{"formula": "NaCoCl4", "sg": "P-1", "xc": "r2SCAN+U", "cell volume per atom [Å³ per atom]": 24.0}
{"formula": "Sn2NiLa", "sg": "Cmcm", "xc": "r²SCAN", "cell volume per atom [Å³ per atom]": 23.6}